Interstitial O in Ca11Al14O32 (C2) was studied in the study of a defect (r²SCAN, against HSE06's band edges), where its ΔHf of the defect at EF = E_VBM + Eg/2 in its most favorable growth limit equals 1.47 eV and its energy to form the interstitial from its elemental reservoir at a mid-gap Fermi level equals 0.37 eV.
Within a search for surface states (r²SCAN), Al3Sr3Ge2SbO14 (P321) is found to have a theoretical extension of empty surface states into the gap from the conduction band edge of 0.00 eV, a theoretical intrusion of filled surface bands into the bulk gap of 1.20 eV and a theoretical total extent of surface states into the band gap of 1.20 eV.